Computed values

In4AsP3 (space group Amm2) by r2SCAN => net magnetization 0.00 μ_B/atom
Sc<sub>2</sub>Ni<sub>4</sub>Ga<sub>3</sub> (space group Cmce) by r2SCAN => density ρ 6.95 g/cm³, energy relative to the most stable decomposition products 40 meV/atom, energy of cohesion 4.47 eV per atom, DOS at the Fermi level 0.54 per eV per atom
FeV<sub>2</sub>Se<sub>5</sub> (space group Cmcm) by rev-vdW-DF2 => cell volume per atom 19.7 Å³/atom
ordered In<sub>0.5</sub>Ga<sub>0.5</sub>O (space group R-3m), Be in an interstitial position by r2SCAN => ΔV<sub>rel</sub>(Be_i) 21.1 Å^3, difference in total cell magnetic moment (with minus without one interstitial Be atom) 0.00 Bohr magnetons